{"formula": "MgGeP2", "sg": "I-42d", "case": "+2.4% uniaxial strain along [001], other dimensions held", "xc": "DFT-LDA", "E(ε) − E(0) [meV/atom]": 3.142, "uniaxial tensile stress (negative in compression) [GPa]": 1.995}
{"formula": "Cd2HfSnO6", "sg": "No. 146", "case": "(0001) plane strained biaxially by -1.5%", "xc": "MACE-MPA-0 (machine-learned potential)", "average volume per atom [Å^3/atom]": 12.7}
{"formula": "CdHgZn2S4", "sg": "Cm", "xc": "HLE16", "relative permittivity εr (electronic contribution, averaged over directions)": 4.844, "n_avg (long-wavelength limit, mean over directions)": 2.201}
{"formula": "MgLa2GaN", "sg": "No. 123", "xc": "r2SCAN meta-GGA", "density of states within about 0.4 eV of the Fermi energy [states/eV per atom]": 0.406, "Γ-point frequency of the computational cell's topmost phonon branch [1/cm]": 449.5}
{"formula": "BSi2P", "sg": "I-42d", "case": "at 2 GPa", "xc": "HSE06 hybrid DFT", "lowest zone-center optical phonon frequency (negative if imaginary) [1/cm]": 212.9}
{"formula": "Co2NiIn3", "sg": "No. 12", "xc": "HISS+SOC", "average volume per atom [Å^3/atom]": 16.5}
{"formula": "Rb2AuI", "sg": "No. 166", "xc": "HSE06 hybrid DFT", "computed minimum direct band gap [eV]": 3.552}
{"formula": "MgHg4S4Se", "sg": "R3m", "case": "-1.6% biaxial strain in the (0001) plane", "xc": "DFT (PBEsol)", "remark": "without LO-TO splitting", "highest optical phonon frequency at Γ [1/cm]": 357}
{"formula": "ordered Cs0.5K0.5CaAs", "sg": "No. 99", "case": "lattice fixed to that of CsKCa2P2", "xc": "DD-r2SCANH", "computed minimum direct band gap [eV]": 2.809}
{"formula": "ordered GeS0.2Se0.4Te0.4", "sg": "No. 166", "xc": "PET-OMat-S (machine-learned potential)", "remark": "without LO-TO splitting", "highest optical phonon frequency at Γ [1/cm]": 212}
{"formula": "MgCaO2", "sg": "No. 166", "case": "(0001) plane strained biaxially by -2.4%", "xc": "DFT (PBEsol)", "remark": "without LO-TO splitting", "highest optical phonon frequency at Γ [1/cm]": 534}
{"formula": "ordered Si0.5Sn0.5", "sg": "No. 69", "case": "(010) plane strained biaxially by -0.8%", "xc": "r2SCAN meta-GGA", "average volume per atom [Å^3/atom]": 28.2}
{"formula": "CoGe2", "sg": "No. 140", "xc": "PET-OMat-S (machine-learned potential)", "average volume per atom [Å^3/atom]": 14.2}
{"formula": "ordered Sn0.5Ge0.5Se2", "sg": "No. 12", "case": "(100) plane strained biaxially by +1.5%", "xc": "r2SCAN+D3(BJ)", "computed bandgap [eV]": 0.43}
{"formula": "TmBi2S4Br", "sg": "No. 123", "xc": "DFT (PBEsol)", "formation energy per atom [eV/atom]": -0.82}
{"formula": "MgZr3C", "sg": "No. 221", "xc": "WC", "average volume per atom [Å^3/atom]": 19.1}
{"formula": "ordered ZnS0.5Se0.5", "sg": "No. 122", "case": "(110) plane strained biaxially by -1%", "xc": "HSE06 hybrid DFT", "average volume per atom [Å^3/atom]": 21.2}
{"formula": "BaPbNb2N2O4", "sg": "No. 107", "xc": "DFT (PBEsol)", "average volume per atom [Å^3/atom]": 14.0}
{"formula": "In2B4As3Sb3", "sg": "No. 156", "xc": "PET-OMAD-S (machine-learned potential)", "formation energy per atom [eV/atom]": 0.29}
{"formula": "K2MgGeTe4", "sg": "I-42m", "xc": "HSE06 hybrid DFT", "volumetric mass density [g/cm3]": 4.204, "average distance from each atom to its closest neighbor [Å]": 2.881, "unit cell dimension a [Å]": 8.680, "lattice parameter c [Å]": 7.188, "mean distance between the germanium site and the 4 closest atoms [Å]": 2.605}
{"formula": "Ti6Si2C", "sg": "No. 189", "xc": "DFT (PBEsol)", "room-temperature resistivity [μΩ-cm]": 19.0}
{"formula": "Ba3ZnO", "sg": "Pm-3m", "xc": "DFT-LDA", "average volume per atom [Å^3/atom]": 30.2}
{"formula": "ordered In0.125Ga0.625Al0.25P", "sg": "No. 160", "xc": "HSE06 hybrid DFT", "computed minimum direct band gap [eV]": 2.029}
{"formula": "InPS2Se2", "sg": "No. 1", "xc": "DFT (PBEsol)", "remark": "without LO-TO splitting", "highest optical phonon frequency at Γ [1/cm]": 519}